First-principles data

Formula, Symmetry, Case, Method, Remark, Result
PdSnSe4, -, sheet, DFT (PBEsol), -, conduction band minimum below the vacuum level 5.06 eV
Co2Cu2Al, I4/mmm, "(001) surface, 21.3 Å film", hybrid DFT (HSE06), -, net magnetic moment μ 0.61 Bohr magnetons per atom
Sc₆Ga₂N(111) surface, Fm-3m, 20.1 Å thick, DFT (r2SCAN), -, WF 3.83 eV
MgCdZn2Te4, R3m, "(11-20) surface, 8.8 Å film", DFT (LDA), doubtful: it includes the strain energy of another functional's geometry, γ_surf 0.42 J/m2
Ca₂H₃F, Pmc2₁, -, DFT (r2SCAN), -, effective mass of electrons 1.53 m0
Co₈Au, I4/mmm, -, DFT (r2SCAN), -, elastic modulus C13 170.9 GPa; elastic modulus C33 281.3 GPa; elastic modulus C44 132.5 GPa; largest local magnetic moment (spin contribution) 1.942 μ_B; Poisson's ratio (Hill) 0.306; longitudinal sound speed in the polycrystalline material 5.497 km s⁻¹
Al2GeTe, I-42d, -, hybrid DFT (HSE06), -, directionally averaged hole effective mass (harmonic mean) 0.228 m0
Ir₂Rh, -, "(001) film, roughly 11 angstroms thick", DFT (r2SCAN), -, WF 5.37 eV
Mg2CdTeO6, R3, "neutral Cd vacancy, 40-atom cell", DFT (PBEsol), -, theoretical widest band gap in the vicinity of the Fermi level 2.062 eV; theoretical energy separation between the highest filled and lowest empty states 0.000 eV
VTaCSi, P-3m1, -, MS0, -, density of electronic states g(E) within roughly 0.4 eV on either side of the Fermi level 0.387 states/eV per atom
Pb₂SnSTe₂(11-20) surface, P-3m1, 8.8 Å thick, SG4, doubtful: it includes the strain energy of another functional's geometry, γ_surf 0.32 J/m2
Mn6CoPt, P4/mmm, "Ir substituting for Co, 1 in 4", DFT (r2SCAN), -, density of electronic states g(E) within roughly 0.4 eV on either side of the Fermi level 1.204 states/eV per atom; spin polarisation of the electronic states near the Fermi level 23.23 %; total spin magnetic moment of the cell 74.12 μ_B; largest local magnetic moment (spin contribution) 3.033 μ_B
CuBC₄N₄, P-43m, "Zn-for-C substitution, on 1 of 16 sublattice sites", r2SCAN+rVV10, -, total spin magnetic moment of the cell 2 μ_B; largest local magnetic moment (spin contribution) 1.084 μ_B
Ca₃Ni₇Si₂, R-3m, -, hybrid DFT (HSE06), -, E_f -0.36 eV/atom
Y2Pt2Bi, P4/mbm, "(100) surface, 3.9 Å film", AM05, -, density of electronic states g(E) within roughly 0.2 eV on either side of the Fermi level 0.264 states/eV per atom
Pt₂Te(0001) surface, P6₃/mmc, 13.0 Å thick, HISS, doubtful: it includes the strain energy of another functional's geometry, γ_surf 1.90 J/m2